Computed values

r2SCAN meta-GGA run on Mg2Zn6Ga (P-3m1) finished: bare intraband plasma frequency ħω_p = 5.93 eV, smallest principal Drude plasma energy ħω_p = 5.51 eV, lowest plasmon energy = 12.34 eV, Q_LSP (−ε′/ε″) at 633 nm = 0.80, solar absorptance αs (opaque) = 22 %, visible light transmission (VLT) through a 10 nm film = 9 %
r2SCAN meta-GGA run on La2Pd3Zn2 (Cmcm) finished: bare intraband plasma frequency ħω_p = 3.22 eV, smallest principal Drude plasma energy ħω_p = 2.97 eV, lowest plasmon energy = 10.96 eV, Q_LSP (−ε′/ε″) at 633 nm = 0.24, solar absorptance αs (opaque) = 41 %, visible light transmission (VLT) through a 10 nm film = 32 %
r2SCAN meta-GGA run on LaMg2AuIn (I4mm) finished: bare intraband plasma frequency ħω_p = 4.66 eV, smallest principal Drude plasma energy ħω_p = 4.16 eV, lowest plasmon energy = 11.14 eV, Q_LSP (−ε′/ε″) at 633 nm = 0.55, solar absorptance αs (opaque) = 35 %, visible light transmission (VLT) through a 10 nm film = 32 %
r2SCAN meta-GGA run on Ni5B16 (Pmma) finished: bare intraband plasma frequency ħω_p = 2.81 eV, smallest principal Drude plasma energy ħω_p = 1.98 eV, lowest plasmon energy = 23.95 eV, solar absorptance αs (opaque) = 48 %, visible light transmission (VLT) through a 10 nm film = 31 %, bandwidth of hyperbolic dispersion = 0.00 eV
r2SCAN meta-GGA run on Au8Si (I4/mmm) finished: bare intraband plasma frequency ħω_p = 6.35 eV, smallest principal Drude plasma energy ħω_p = 6.13 eV, Q_LSP (−ε′/ε″) at 633 nm = 1.6, solar absorptance αs (opaque) = 25 %, visible light transmission (VLT) through a 10 nm film = 40 %, bandwidth of hyperbolic dispersion = 0.00 eV
r2SCAN meta-GGA run on La3HfP5 (P63/mcm) finished: bare intraband plasma frequency ħω_p = 3.44 eV, smallest principal Drude plasma energy ħω_p = 2.01 eV, lowest plasmon energy = 15.26 eV, solar absorptance αs (opaque) = 56 %, visible light transmission (VLT) through a 10 nm film = 30 %, bandwidth of hyperbolic dispersion = 0.22 eV
r2SCAN+rVV10 run on SrLa4Se5 (I4/mmm) finished: bare intraband plasma frequency ħω_p = 4.37 eV, smallest principal Drude plasma energy ħω_p = 3.30 eV, lowest plasmon energy = 11.39 eV, solar absorptance αs (opaque) = 49 %, visible light transmission (VLT) through a 10 nm film = 73 %, bandwidth of hyperbolic dispersion = 0.00 eV
r2SCAN meta-GGA run on BaPd4CuSb2 (R-3m) finished: bare intraband plasma frequency ħω_p = 4.10 eV, smallest principal Drude plasma energy ħω_p = 1.28 eV, lowest plasmon energy = 11.66 eV, Q_LSP (−ε′/ε″) at 633 nm = 0.02, solar absorptance αs (opaque) = 41 %, visible light transmission (VLT) through a 10 nm film = 33 %